Computed values

DFT-HSE06 run on interface model of monoclinic HfO2(001) on a-SiO2, added Al atom (bonded to 5 O at 1.81 to 2.06 Å; 1.3 Å into the monoclinic HfO2 from the interface) at an O vacancy with 2 Al in place of 2 Hf beside it (charge 0; 1.3 Å into the monoclinic HfO2 from the interface) in a stack (remark: one small model of the interface) finished: IAO partial charge on Al in the ground state = 1.26 e
HSEsol run on wurtzite GaN (P63mc), Ca on Ga's site next to Fe on Ga's site, in its lowest form at each charge (remark: not checked against measurements) finished: P_min (q = 0), lowest principal value of the elastic dipole tensor Pij (P > 0 for expansion) = 9.1 eV, second-largest principal component of the elastic dipole tensor for charge state 0 (positive if the defect expands the lattice) = 14.6 eV, elastic dipole tensor, max. principal value (q = 0, > 0 for expansion) = 15.2 eV
DFT-r2SCAN run on AlSc (#221), gold diffusion by exchange with a vacancy, on Al's site, paired with a vacancy of Al finished: net atomic charge of Au from Bader analysis, lowest-energy state = -2.23 e, Au magnetic moment in the lowest-energy configuration = 0 μB, defect-induced volume change upon relaxation, lowest-energy state = -2.2 Å3, closest Au-Sc contact in the lowest-energy structure = 2.85 Å, closest Au-Al contact in the lowest-energy structure = 3.21 Å
PBEsol ΔSCF on r2SCAN+rVV10 geometries run on bare (110) surface of rutile SnO2, O atom (in C5HF6O2; bonded to C, and to Sn of the surface; one of 2 alike) of reacted hexafluoroacetylacetone (enol) (split into C5HF6O2 (on Sn) and H (on O)), coverage 0.78 per nm² (remark: not checked against measurements; other products may be lower) finished: O 1s CLBE shift referenced to the O bonded to C in the free Hhfac molecule = -0.89 eV
r2SCAN+rVV10 run on hydroxylated α-Al2O3(0001) surface with 15.3 bridging OH groups per nm², gain peak (mostly the O-H stretch of hydrogen-bonded OH bonded to two Al and Hf; the higher in wavenumber of 2 such) in the infrared difference spectrum (after less before, reacting groups only, field normal to the surface, 20 cm-1 line width) of the step O-H* + Hf(OMe)4 → O-Hf(OMe)3* + MeOH, 1.4 nm² cell (remark: such values missed their lab check in r2SCAN+rVV10; the product may have lower forms) finished: harmonic wavenumber = 3710 cm⁻¹
r2SCAN+rVV10//rev-vdW-DF2 run on acac ligand loss from Al(acac)* to give Al* + acac* on Co(0001), acac: acetylacetonate (remark: the same calculation in rev-vdW-DF2 missed its lab check; DFT didn't follow the whole path) finished: barrier height from the adsorbed reactant to the transition state = 1.58 eV
DFT-r2SCAN run on NiSi (MnP prototype), (110) twin boundary, B interstitial, most stable interstitial site that displaces no host atom, one solute atom per 0.68 nm² (remark: not checked against measurements) finished: segregation energy relative to an interstitial site in bulk NiSi (negative = favourable) = -0.45 eV
rev-vdW-DF2 run on β-Si3N4(0001) with surface densities of 6.0 nm⁻² for NH2 and 6.0 nm⁻² for NH, band of the rock of CH3 bonded to N (the 3rd highest in wavenumber of 3 such; 2 modes per cell) at the reacting site after the step N-Hf(NH2)(NMe2)2* + NH3 → N-Hf(NH2)2(NMe2)* + HNMe2 (earlier: Hf(NMe2)4 binds at N-H and loses NMe2 as HNMe2, then NH3 replaces the grafted group's NMe2 with NH2, releasing HNMe2), 1.5 nm² cell (remark: such values missed their lab check in r2SCAN+rVV10; the product may have lower forms) finished: intensity-weighted harmonic frequency ΣI_iω_i/ΣI_i = 1053 cm⁻¹
RPBE//r2SCAN+rVV10 run on bare m-WO3(001) surface, ligand transfer O* + CCl4 → O-CCl3* + Cl*, which hands Cl to a top W atom (originally bonded to 5 O), 1.08 nm² cell (remark: not checked against measurements; the saddle may be that of another motion) finished: activation energy Ea, referenced to the adsorbed state = 1.29 eV, TS energy relative to separated reactants = 1.82 eV, Eb,rev = 0.93 eV, largest cumulative energy rise between any state and a later one on the reaction pathway = 1.82 eV
ωB97X-D3(BJ) run on vapor-phase ligand metathesis of InH(CH3)2 with AlH3 giving InH2(CH3) and AlH2(CH3) finished: length of the new indium–hydrogen bond in the first reaction product = 1.73 Å, Mayer bond order of the new In-H bond in the first product = 0.94, Hirshfeld stockholder charge on the first product's indium atom = 0.50 e, d(Al–C) of the new bond in the second product = 1.95 Å, Mayer bond order between the newly bonded Al and C atoms in the second product = 1.07, Hirshfeld charge on Al in the second product = 0.52 e
optB88-vdW//rev-vdW-DF2 run on reaction Cu(hfac)2* + H* → Cu(hfac)* + Hhfac* on Al-terminated θ-CuAl2(001) precovered with 10.9 H per nm², 1.83 nm² cell, Hhfac: hexafluoroacetylacetone (enol), hfac: hexafluoroacetylacetonate (remark: the same calculation in rev-vdW-DF2 missed its lab check on clean surfaces' barriers; the surface itself rearranges; the layer rearranges into a higher form than its reference, and a lower one may exist; only an estimate, as no saddle converged; the clean surface's cell may differ in width; it binds differently on the clean surface) finished: TS energy shift, covered minus clean surface, gas-referenced = 1.17 eV
optB88-vdW//rev-vdW-DF2 run on reaction Al(CH3)3* + ZrCl4* → Al(CH3)3Cl* + ZrCl3* on Al-terminated D023-ZrAl3(110) (remark: the same calculation in rev-vdW-DF2 missed its lab check) finished: barrier height from the separately adsorbed reactants = 1.53 eV
rev-vdW-DF2//r2SCAN+rVV10 run on clean TiN(100) slab, etch step *NH2 + *NH → *N + NH3(g) (NH3 forming from NH2 and a neighbouring NH; once the site has reacted with 3 HCl), 1.16 nm² cell (remark: not checked against measurements; other bonds change too; the initial surface may have a lower form; the reference surface relaxed to a lower form) finished: overall reaction energy to the desorbed products = 0.07 eV
r2SCAN+rVV10 run on a free-standing (101) film of 8 cation layers cut from polar orthorhombic (Pca21) ZrO2, polar axis c, with 3 × (O added as a peroxide) on each face per 37 Å² cell (remark: not checked against measurements; includes the effect of the field from its faces' net charge; the bare film is only metastable) finished: reaction energy per O added to the bare film as a peroxide from O2 (negative if favourable) = 0.158 eV
r2SCAN+rVV10 run on Si/C co-substituted B1-Al0.67Sc0.33N (Si on 4.17% of cation sites, C on 4.17% of anion sites), stress-free, one quasi-random Al30Sc16Si2C2N46 cell (remark: not checked against measurements) finished: lattice parameter a = 4.215 Å
r2SCAN+rVV10 run on bare (110)-oriented Mo, band of the bend of SiH bonded to four Mo (the higher in wavenumber of 2 such; one mode per cell) at the reacting site after the step SiH2Cl* → SiH2* + Cl* (earlier: SiH2Cl2 dissociates at its bond to Cl), 1.1 nm² cell (remark: such values missed their lab check in r2SCAN+rVV10; the product may have lower forms) finished: harmonic wavenumber = 594 cm⁻¹, harmonic frequency of the deuterated isotopologue (D replacing H) = 435 cm⁻¹